Calculated properties

A Ta-for-W substitution in W2ReO9 in #65 (1 in 4) was studied in optB88-vdW (remark: doubtful: it includes the strain energy of another functional's geometry), where its substitution energy equals -1.88 eV.
A Ge-for-Si substitution (9-fold site) in Zr5Si3 in #69 (1 in 12) was studied in r²SCAN, where its substitution energy equals 0.19 eV.
Within SevenNet-l3i5 (machine-learned potential), a Ta-for-Hf substitution in Hf2Ge in #140 (1 in 16) is found to have a substitution energy of 0.56 eV.
An Al-for-Ge substitution (4-fold site) in Sr2AgGa4Ge3 in #21 (1 in 9) was studied in GGA-PBEsol, where its substitution energy equals -0.18 eV.
Within HSE06, Ga substituting for Ge (site 2 of 3) in La2PdAu3Ge4 in P-4m2 (1 in 16) (remark: doubtful) is found to have a substitution energy of -0.51 eV.
Within MACE-MPA-0 (machine-learned potential), a Ti-for-Zr substitution (site 2 of 2) in CaSc2Zr3N6 in #2 (1 in 9) is found to have a substitution energy of 0.53 eV.
A Cu-for-Ni substitution (3-fold site) in Ti4NbNi3Ge4 in #6 (1 in 6) was studied in WC (remark: doubtful: it includes the strain energy of another functional's geometry), where its substitution energy equals 0.60 eV.
A P-for-Ge substitution (next to 4 Si) in GeSi3 in #6 (1 in 8) was studied in LDA (remark: doubtful: it includes the strain energy of another functional's geometry), where its substitution energy equals 0.05 eV.
A C-for-N substitution (site 2 of 8) in InAl7N8 in #6 (1 in 16) was studied in GGA-PBEsol, where its substitution energy equals 4.59 eV.
Within OFR2, a Sb-for-S substitution in TaSnS2Se2 in #164 (1 in 8) (remark: doubtful: it includes the strain energy of another functional's geometry) is found to have a substitution energy of 2.08 eV.
Within GGA-PBEsol, a Cl-for-O substitution in UOTe in #129 (1 in 8) (remark: doubtful) is found to have a substitution energy of 4.57 eV.
Within SevenNet-0+D3(BJ) (machine-learned potential), a Te-for-Sb substitution in Ga2Al2P3Sb in #6 (1 in 4) is found to have a substitution energy of -0.46 eV.
As substituting for Si (site 9 of 10) in SnGeSi10 in P3m1 (1 in 40) was studied in HSE06, where its substitution energy equals 0.58 eV.
Within SevenNet-l3i5 (machine-learned potential), a F-for-O substitution (site 2 of 3) in Bi3GaO6 in #14 (1 in 24) is found to have a substitution energy of -1.71 eV.
Within LDA, a Bi-for-As substitution in Ga3PAsSb in #115 (1 in 4) (remark: doubtful: it includes the strain energy of another functional's geometry) is found to have a substitution energy of 0.94 eV.
Within GGA-PBEsol, a Se-for-As substitution in In6P5As in #6 (1 in 4) (remark: doubtful) is found to have a substitution energy of -0.16 eV.